Computed values

We ran DFT-PBEsol on the neutral point defect H_{i} in hexagonal NbMoS4 [P-6m2] (24-atom cell, from the pure elements) (remark: doubtful: it includes the strain energy of another functional's geometry) and found that its defect formation enthalpy ΔHf is -0.51 eV.
We ran DFT-PBEsol on the neutral point defect V_{O} (site 4 of 6) in orthorhombic HfZr3O8 [Pmm2] (24-atom cell, from the pure elements) and found that its defect formation enthalpy ΔHf is 5.97 eV.
When a neutral Te-on-Ge antisite in GeSb2Te4 [R-3m] (28-atom cell, from the pure elements) is calculated with DFT-r2SCAN, the defect formation enthalpy ΔHf is 0.15 eV.
We ran DFT-PBEsol on the neutral point defect Te_{i} in TlSe-type TlInTe2 (32-atom cell, from the pure elements) and found that its defect formation enthalpy ΔHf is 1.86 eV.